Calculated properties

HfO2 (polar orthorhombic Pca2₁) doped with Sc on 6.25% of the cation sublattice and charge-balanced by vacancies on 1.56% of O sites, (111) epitaxial film, biaxial strain of 0%, alloy modelled by one Hf30Sc2O63 SQS, spatially uniform switching where the spacer layers turn polar and the polar layers turn into spacers
functional: r2SCAN
remark: the same calculation in r2SCAN+rVV10 missed its lab check; real films switch at far lower fields
intrinsic coercive field from the path's steepest slope (forward): 15.9 MV/cm
intrinsic coercive field from the path's steepest slope (backward): 14.7 MV/cm

polar orthorhombic (Pca21) HfO2 with La on 6.25% of the cation sites and compensating vacancies on 1.56% of the O sites, (001) film at -2% biaxial strain, one quasi-random Hf30La2O63 cell, uniform polarization reversal with oxygen crossing the cation planes, through Pbcm
functional: r²SCAN+rVV10
remark: this method missed its lab check; real films switch at far lower fields
intrinsic coercive field from the path's steepest slope (forward): 18.8 MV/cm
intrinsic coercive field from the path's steepest slope (backward): 17.3 MV/cm

Hf0.5Zr0.5O2 (polar orthorhombic Pca2₁) doped with Ga on 12.5% of the cation sublattice and charge-balanced by vacancies on 3.12% of O sites, ε = 0% (biaxial), (001) film, Hf14Zr14Ga4O62 SQS supercell, uniform P reversal, oxygen moving across the cation planes via a Pbcm structure
functional: PBEsol
remark: the same calculation in r2SCAN+rVV10 missed its lab check; includes an atom's hop to another site; real films switch at far lower fields
intrinsic coercive field from the path's steepest slope (forward): 16.8 MV/cm
intrinsic coercive field from the path's steepest slope (backward): 13.2 MV/cm

wurtzite-structure AlN containing 16.7 at.% magnesium and 16.7 at.% zirconium relative to total cations, film orientation (0001), biaxial strain +2%, one Al32Mg8Zr8N48 SQS, switching path: uniform, via layered hexagonal
functional: LDA
remark: the same calculation in r2SCAN+rVV10 missed its lab check; real films switch at far lower fields
intrinsic coercive field from the path's steepest slope (forward): 12.9 MV/cm
intrinsic coercive field from the path's steepest slope (backward): 12.2 MV/cm